First-principles data

magnesium oxide (100)/InGaAs2 (001) [zincblende (100)] junction
functional: r2SCAN+rVV10 with HSE06 band edges
valence-band offset (MgO minus InGaAs2): -3.21 eV
conduction-band offset (MgO minus InGaAs2): 2.93 eV

aluminum niobate (001)/CaMg2As2 (0001) junction
functional: r2SCAN+rVV10 with HSE06 band edges
valence-band offset (AlNbO4 minus CaMg2As2): -4.52 eV
conduction-band offset (AlNbO4 minus CaMg2As2): -1.25 eV

P-3m1 La2O3(0001) on Immm Sr2PdO3(001)
functional: r2SCAN+rVV10 with HSE06 band edges
valence-band offset (La2O3 minus Sr2PdO3): -0.421 eV
conduction-band offset (La2O3 minus Sr2PdO3): 2.82 eV

calcium iodide (0001)/BaMg2P2 (0001) junction
functional: r2SCAN+rVV10 with HSE06 band edges
valence-band offset (CaI2 minus BaMg2P2): -3.06 eV
conduction-band offset (CaI2 minus BaMg2P2): -0.533 eV

Pca21 HfO2(100) on P63mc CdS(11-20)
functional: r2SCAN+rVV10 with HSE06 band edges
valence-band offset (HfO2 minus CdS): -1.76 eV
conduction-band offset (HfO2 minus CdS): 2.09 eV

R-3 ZnPdF6(0001) on R-3c AlF3(0001)
functional: r2SCAN+rVV10 with HSE06 band edges
valence-band offset (ZnPdF6 minus AlF3): 0.498 eV
conduction-band offset (ZnPdF6 minus AlF3): -6.35 eV

RbLuS2 (10-14)/lanthanum bromide (10-10) junction
functional: r2SCAN+rVV10 with HSE06 band edges
valence-band offset (RbLuS2 minus LaBr3): 1.36 eV
conduction-band offset (RbLuS2 minus LaBr3): 0.185 eV

tetragonal zirconia (001)/gadolinium titanate (100) junction
functional: r2SCAN+rVV10 with HSE06 band edges
remark: 4f levels left out
valence-band offset (ZrO2 minus Gd2Ti2O7): 0.600 eV
conduction-band offset (ZrO2 minus Gd2Ti2O7): 1.80 eV

Fm-3m NaCl(100) on Fm-3m Li2S(110)
functional: r2SCAN+rVV10 with HSE06 band edges
valence-band offset (NaCl minus Li2S): -2.81 eV
conduction-band offset (NaCl minus Li2S): -0.449 eV

potassium tantalate (110)/perovskite calcium stannate (001) junction, lattice match 2
functional: r2SCAN+rVV10 with HSE06 band edges
valence-band offset (KTaO3 minus CaSnO3): 0.119 eV
conduction-band offset (KTaO3 minus CaSnO3): -0.659 eV

zinc fluoride (110)/aluminum phosphide (110) junction
functional: r2SCAN+rVV10 with HSE06 band edges
valence-band offset (ZnF2 minus AlP): -3.57 eV
conduction-band offset (ZnF2 minus AlP): 0.314 eV

calcium hydride bromide (001)/lanthanum tantalate (100) junction
functional: r2SCAN+rVV10 with HSE06 band edges
valence-band offset (CaHBr minus LaTaO4): -0.224 eV
conduction-band offset (CaHBr minus LaTaO4): -0.0682 eV

calcium oxide (100)/RbTmO2 (0001) junction
functional: r2SCAN+rVV10 with HSE06 band edges
remark: 4f levels left out
valence-band offset (CaO minus RbTmO2): -3.01 eV
conduction-band offset (CaO minus RbTmO2): -2.82 eV

tetragonal zirconia (100)/indium phosphide (110) junction
functional: r2SCAN+rVV10 with HSE06 band edges
valence-band offset (ZrO2 minus InP): -3.36 eV
conduction-band offset (ZrO2 minus InP): 0.949 eV

zinc selenide (110)/lanthanum gallate (100) junction
functional: r2SCAN+rVV10 with HSE06 band edges
valence-band offset (ZnSe minus LaGaO3): 2.71 eV
conduction-band offset (ZnSe minus LaGaO3): -0.453 eV

sodium chloride (100)/silver zinc tin sulfide (110) junction, lattice match 2
functional: r2SCAN+rVV10 with HSE06 band edges
valence-band offset (NaCl minus Ag2ZnSnS4): -2.03 eV
conduction-band offset (NaCl minus Ag2ZnSnS4): 3.33 eV

Fm-3m KCl(110) on P-4m2 InGaSb2(100) [zincblende (110)], fit 4
functional: r2SCAN+rVV10 with HSE06 band edges
valence-band offset (KCl minus InGaSb2): -4.34 eV
conduction-band offset (KCl minus InGaSb2): 2.14 eV

NbBO4 (110)/strontium dialuminate (100) junction
functional: r2SCAN+rVV10 with HSE06 band edges
valence-band offset (NbBO4 minus SrAl4O7): -1.23 eV
conduction-band offset (NbBO4 minus SrAl4O7): -2.52 eV

barium fluoride (110)/YNiSb (100) junction, lattice match 3
functional: r2SCAN+rVV10 with HSE06 band edges
valence-band offset (BaF2 minus YNiSb): -6.50 eV
conduction-band offset (BaF2 minus YNiSb): 1.94 eV

InGaAs2 (100) [zincblende (110)]/copper indium diselenide (110) junction
functional: r2SCAN+rVV10 with HSE06 band edges
valence-band offset (InGaAs2 minus CuInSe2): 0.348 eV
conduction-band offset (InGaAs2 minus CuInSe2): 0.165 eV

magnesium bromide (0001)/tungsten diselenide (0001) junction
functional: r2SCAN+rVV10 with HSE06 band edges
valence-band offset (MgBr2 minus WSe2): -2.79 eV
conduction-band offset (MgBr2 minus WSe2): 1.25 eV

4H silicon carbide (11-20)/disilicon dinitride oxide (110) junction
functional: r2SCAN+rVV10 with HSE06 band edges
valence-band offset (SiC minus Si2N2O): 1.87 eV
conduction-band offset (SiC minus Si2N2O): -1.64 eV

potassium zinc fluoride (100)/cubic cadmium sulfide (100) junction, lattice match 2
functional: r2SCAN+rVV10 with HSE06 band edges
valence-band offset (KZnF3 minus CdS): -2.53 eV
conduction-band offset (KZnF3 minus CdS): 1.74 eV

strontium stannate (010)/monoclinic alumina (100) junction
functional: r2SCAN+rVV10 with HSE06 band edges
valence-band offset (SrSnO3 minus Al2O3): 0.128 eV
conduction-band offset (SrSnO3 minus Al2O3): -2.94 eV

R-3c CaCO3(10-11) on Pnna SnWO4(010), fit 2
functional: r2SCAN+rVV10 with HSE06 band edges
valence-band offset (CaCO3 minus SnWO4): -0.917 eV
conduction-band offset (CaCO3 minus SnWO4): 4.44 eV

calcium sulfide (100)/orthorhombic strontium zirconate (010) junction
functional: r2SCAN+rVV10 with HSE06 band edges
valence-band offset (CaS minus SrZrO3): 1.82 eV
conduction-band offset (CaS minus SrZrO3): -0.0889 eV

SiGe (110)/SrAu2O4 (110) junction
functional: r2SCAN+rVV10 with HSE06 band edges
valence-band offset (SiGe minus SrAu2O4): 1.84 eV
conduction-band offset (SiGe minus SrAu2O4): -0.279 eV

P-3m1 HfSe2(0001) on Cmcm Al2TiO5(011)
functional: r2SCAN+rVV10 with HSE06 band edges
valence-band offset (HfSe2 minus Al2TiO5): 1.35 eV
conduction-band offset (HfSe2 minus Al2TiO5): -2.37 eV

rubidium selenide (110)/copper niobium selenide (110) junction, lattice match 2
functional: r2SCAN+rVV10 with HSE06 band edges
valence-band offset (Rb2Se minus Cu3NbSe4): 0.513 eV
conduction-band offset (Rb2Se minus Cu3NbSe4): 0.995 eV

F-43m InAs(110) on C2221 BaNb2O6(010)
functional: r2SCAN+rVV10 with HSE06 band edges
valence-band offset (InAs minus BaNb2O6): 3.17 eV
conduction-band offset (InAs minus BaNb2O6): -0.881 eV

KYS2 (10-14)/RbLuS2 (10-14) junction
functional: r2SCAN+rVV10 with HSE06 band edges
valence-band offset (KYS2 minus RbLuS2): -0.255 eV
conduction-band offset (KYS2 minus RbLuS2): -0.236 eV

rubidium fluoride (100)/Rb2HgO2 (001) junction, lattice match 2
functional: r2SCAN+rVV10 with HSE06 band edges
valence-band offset (RbF minus Rb2HgO2): -3.38 eV
conduction-band offset (RbF minus Rb2HgO2): 0.969 eV